Formula; Case; Functional; Remark; Result
4H-carborundum; O_i center, neutral defect in the 4H polytype; r2SCAN meta-GGA; its structure depends on the supercell's size; "distance between O and its nearest C neighbour 1.41 Å; distance between O and its nearest Si neighbour 1.58 Å; O–Si distance to the 2nd nearest Si atom 2.28 Å; O–Si distance (3rd nearest Si atom) 2.31 Å; separation between oxygen and its 4th closest neighboring silicon atom 2.32 Å; O–C distance to the 2nd nearest C atom 2.32 Å"
cubic diamond (carbon); O_C center, q = -1, 1 unpaired spin; GGA-PBEsol; rough, as its spin state depends on the k-points; "interatomic separation r(O-C) for the 2 C atoms closest to O 1.41 Å; O–C stretching force constant for the 2 nearest C neighbors 13.1 eV/Å²; O–C distance (3rd nearest C atom) 2.03 Å; O–C stretching force constant for the 3rd nearest C atom 5.8 eV/Å²; separation between oxygen and its 4th closest neighboring carbon atom 2.05 Å; bond-stretching force constant k between O and its 4th closest C atom 6.5 eV/Å²"